Computed values

compound & space group & functional & remark & E_f [eV per atom] \\
\hline
HgBr3 & C2 & GAM & - & -0.4 \\
In2Ga3Sb2As3 & Imm2 & DFT-HSE06 & - & -0.3 \\
ordered Sc0.625In0.375N & Pmmm & DFT-r2SCAN & - & -1.3 \\
NbV2Au3 & P4/mmm & DFT-HSE06 & doubtful: it includes the strain energy of another functional's geometry & 0.1 \\
TaFe2In & Fm-3m & DFT-HSE06 & - & 0.4 \\
PbSnSSe & R3m & DFT-PBEsol & - & -0.5 \\
MgPb2S2Se & I4/mmm & DFT-r2SCAN & - & -0.9 \\
MgAu2Al & Cm & DFT-HSE06 & doubtful: it includes the strain energy of another functional's geometry & -0.5 \\
Sc5AgS8 & F-43m & DFT-r2SCAN & - & -2.0 \\
Sn3TiS7Te & P3m1 & optB86b-vdW & doubtful: it includes the strain energy of another functional's geometry & -0.7 \\
TaRuNiZn & F-43m & OFR2 & - & -0.3 \\
CuGeSb & P213 & DFT-r2SCAN & - & 0.2 \\
WRu3N4 & P3m1 & DFT-r2SCAN & - & 0.2 \\
kesterite-type Li2CuPS4 & - & DFT-r2SCAN & - & -0.9 \\
Ca8SnGeP2 & I4/mmm & r2SCAN+rVV10 & doubtful: it includes the strain energy of another functional's geometry & -0.9 \\
Ta2W4Ru & R-3m & SOGGA & - & -0.1 \\
BaGaH5 & P21 & MACE-MPA-0+D3(BJ) (machine-learned potential) & - & -0.4 \\
HfTaSi2C4 & P3m1 & SevenNet-0 (machine-learned potential) & - & -0.2 \\
La2CuSi3 & P-6m2 & DFT-r2SCAN & - & -0.7 \\
CsSiTe3 & P-1 & PET-OMat-S+D3(BJ) (machine-learned potential) & - & -0.4 \\
Ir2MnAl & P4/mmm & DFT-r2SCAN & - & -0.7 \\
Sc2N & R-3m & mBEEF & - & -1.4 \\
NiCu2Al & P4/mmm & DFT-PBEsol & - & -0.3 \\
HgGa2Se4 & P-42m & r2SCAN+D3(BJ) & - & -0.6 \\
RbLi2BN2 & I4/mmm & r2SCAN+D3(BJ) & doubtful: it includes the strain energy of another functional's geometry & -0.8 \\
Al2B2P3Sb & R3m & DFT-r2SCAN & - & -0.2 \\
Ti2MnFePt4 & Cmmm & DFT-r2SCAN & - & -0.8 \\
VTa3Nb2C3 & P3m1 & DFT-HSE06 & doubtful: it includes the strain energy of another functional's geometry & -0.7 \\
Y6C3Se2S & C2/m & vdW-DF3-opt1 & - & -1.4 \\
HfWMo2Te8 & C2 & SCAN & doubtful: it includes the strain energy of another functional's geometry & -0.2 \\
NaLiTiTeO6 & R3 & MACE-MPA-0 (machine-learned potential) & - & -2.1 \\
NbPt3 & Pm-3m & N12 & - & -0.5 \\